Simulation summary

The recoil ejection of N from the surface of rearranged a-Si₃N₄ slab with NH₂ and NH species (individual trajectory of nitrogen recoiling perpendicularly outward from 2.80 Å below the slab's highest atom, initial kinetic energy 11.79 eV, 3 N–Si bonds to the surface, 0 K, 1.16 nm² cell) was studied in r2SCAN molecular dynamics (remark: a learned potential made the glass), where its kinetic energy of the N along the normal (at 4.35 fs) equals 9.66 eV, its kinetic energy of the N along the normal (at 9.57 fs) equals 5.29 eV, its kinetic energy of the N along the normal (at 17.35 fs) equals 1.92 eV, its kinetic energy of the N along the normal (at 27.85 fs) equals 1.08 eV, its kinetic energy of the N along the normal (at 41.35 fs) equals 0.79 eV and its kinetic energy of the N along the normal (at 57.85 fs) equals 0.67 eV.